DFT results

| Compound | Symmetry | Functional | Remark | ρ0 × λ (∥ c) [10⁻¹⁶ Ω m²] |
|---|---|---|---|---|
| Cd₅Ag | P4/mmm | DFT-r2SCAN | - | 8.524 |
| Sr₄PtAu | P4/mmm | DFT-r2SCAN | doubtful | 24.54 |
| Ag₂B | P6₃/mmc | DFT-r2SCAN | - | 8.761 |
| LaMo₂Si₂N | I4/mmm | DFT-PBEsol | - | 84.76 |